DFT results

| Compound | Space group | Method | Theoretical minimum vertical gap between the valence and conduction bands [eV] | Theoretical Eg (with SOC) [eV] | Theoretical smallest same-k valence-to-conduction gap with SOC [eV] | expt. |
|---|---|---|---|---|---|---|
| scandium sesquiselenide (Sc2Se3) | C2/c | HSE | 1.62 | 1.25 | 1.61 | Sc2Se3 (Fddd): band gap = 2.13 eV |